Calculated properties

Hg2CrGe2 (space group No. 44) | PBEsol | cell parameter a: 4.591 Å | unit-cell parameter b: 6.075 Å | cell length c: 7.624 Å | density ρ: 9.348 g/cm^3 | mean nearest-neighbour (NN) spacing: 2.645 Å
rhombohedral indium monoselenide, at p = 3 GPa | PBE+D3(BJ) | cell parameter a: 3.949 Å | cell length c: 23.97 Å | density ρ: 5.965 g/cm^3 | mean nearest-neighbour (NN) spacing: 2.628 Å | shortest In nearest-neighbour distance: 2.627 Å | first-shell In bond distance (max.): 2.744 Å [measured: InSe (rhombohedral, R3m) at ambient pressure: density = 5.53 g/cm³; InSe (γ-3R, R3m) at ambient pressure: a = 4, c = 24.946 Å (single crystal)]
NbW3CrN5 (space group No. 156), -1.5% biaxial strain parallel to (0001), zero out-of-plane strain | PBE | mean nearest-neighbour (NN) spacing: 2.141 Å | shortest W nearest-neighbour distance: 2.142 Å | first-shell W bond distance (max.): 2.211 Å
Na2PtO2 (space group No. 71), (001) biaxial strain, ε = -1.2% | PBE | calculated smallest direct gap: 1.961 eV